Calculated properties

Q: What does r2SCAN give for a Ga dangling bond (backed by three N) with Ge in place of the Ga near the interface of SiO2 on the polar faces of Al0.25Ga0.75N (0.5 Å into the Al0.25Ga0.75N from interface 1, the metal face, (0001), of Al0.25Ga0.75N against SiO2) (remark: one site in one model; the defect moves or rebonds away from this site; includes a wider rearrangement of the stack; the same calculation in HSE06 missed its lab check)?
A: The E(+2/+1) − E_V, with E_V of Al₀.₂₅Ga₀.₇₅N is 1.37 eV.

Task: estimate the HISS result for near-interface Al vacancy in Al₂O₃/Al₀.₂₅Ga₀.₇₅N(0001) (0.8 Å into the Al₀.₂₅Ga₀.₇₅N from interface 1 (Ga-face (0001) Al₀.₂₅Ga₀.₇₅N against Al₂O₃), site bonded to 3 N + 1 O) (remark: one site in one model; a metastable level in HSE06; a broken-symmetry spin state; the same calculation in HSE06 missed its lab check).
Answer: E(0/-1) − E_V, with E_V of Al₀.₂₅Ga₀.₇₅N 1.67 eV